According to r²SCAN+rVV10, the reaction Si(nBu)(OH)3 → C4H11O3Si* + H* (by O-H scission, opening one of the surface's Si-O bonds; Si(nBu)(OH)3 = butyltrihydroxysilane) on methylated amorphous SiO$_2$ with 2.8 × 10¹⁴ Si-CH$_3$/cm² and 1.4 × 10¹⁴ OH/cm² (SiOCH model) (cell footprint 1.45 nm²) (remark: one patch of a glass that a learned potential made; the slab may have a lower form) has a Bader charge of the reacting Si atom at the transition state of 3.36 e and a Bader charge of the reacting H atom at the transition state of 0.64 e.